First-principles data

| Compound | Symmetry | Theory | Remark | Direct absorption onset at α = 1 μm⁻¹ [eV] | Calculated absorption threshold measured from the band-gap energy [eV] | Direct absorption onset at α = 10 μm⁻¹ [eV] | Direct absorption coefficient at 589 nm [per μm] | Ideal solar conversion efficiency of a 0.5 micron thick PV cell without phonon-assisted absorption [%] |
|---|---|---|---|---|---|---|---|---|
| RbBrF2 | R-3m | r2SCAN shifted to the HSE06 gap | - | 6.90 | 2.29 | 7.00 | 0.00 | 0.0 |
| Y6Ca2RaO12 | P-6 | r2SCAN shifted to the HSE06 gap | - | 5.25 | 0.58 | 6.29 | 0.00 | 0.0 |
| ScNaKF5 | C2/c | r2SCAN shifted to the HSE06 gap | - | 8.99 | 0.22 | 9.20 | 0.00 | 0.0 |
| Al10Si2O19 | Cmc21 | r2SCAN shifted to the HSE06 gap | - | 6.36 | 1.03 | 7.91 | 0.00 | 0.0 |
| Sn9TiO20 | C2/m | r2SCAN shifted to the HSE06 gap | - | 4.03 | 0.76 | 4.71 | 0.00 | 0.1 |
| NdOF (neodymium oxide fluoride) | Pnma | r2SCAN shifted to the HSE06 gap | 4f levels left out | 6.79 | 0.28 | 7.05 | 0.00 | 0.0 |
| K3Rb2CsCl6 | C2/m | r2SCAN+rVV10 shifted to the HSE06 gap | - | 6.41 | 0.03 | 7.19 | 0.00 | 0.0 |
| PdRb2Te3O12 | R-3m | r2SCAN shifted to the HSE06 gap | - | 3.21 | 0.25 | 3.83 | 0.00 | 2.8 |
| ZrHgTlF7 | Cmcm | r2SCAN shifted to the HSE06 gap | - | 5.61 | 0.19 | 6.02 | 0.00 | 0.0 |
| Mo5Ag4O17 | P-1 | r2SCAN shifted to the HSE06 gap | - | 2.95 | 0.18 | 3.36 | 0.00 | 5.2 |
| PaCs3Cl7 | Cm | r2SCAN+rVV10 shifted to the HSE06 gap | - | 4.91 | 1.62 | 6.02 | 0.00 | 0.2 |
| ZnTe2O5 | Pbcn | r2SCAN shifted to the HSE06 gap | - | 3.81 | 0.47 | 4.12 | 0.00 | 0.6 |
| SbS8Cl3 | P-1 | r2SCAN+rVV10 shifted to the HSE06 gap | - | 3.66 | 0.15 | 4.05 | 0.00 | 0.7 |
| VOF3 | Pca21 | r2SCAN+rVV10 shifted to the HSE06 gap | - | 5.26 | 0.23 | 5.81 | 0.00 | 0.0 |
| AlK2H4F | P4/mmm | r2SCAN shifted to the HSE06 gap | - | 4.36 | 1.27 | 5.26 | 0.00 | 0.0 |
| CuCaO2 | C2/m | r2SCAN shifted to the HSE06 gap | - | 3.94 | 0.37 | 3.94 | 0.00 | 0.0 |